Calculated properties

- a Si dangling bond (backed by three O) near the interface of SiO2 on Si(001) (model 3), 3.6 Å into the amorphous SiO2 from interface 2, Fermi level at the VBM of Si, against H2 molecules: HSE06 (remark: one site in one model; not checked against measurements) defect formation energy from the H-passivated site, charge state +1 1.89 eV, defect formation energy from the H-passivated site, charge state 0 1.97 eV, defect formation energy from the H-passivated site, charge state -1 3.82 eV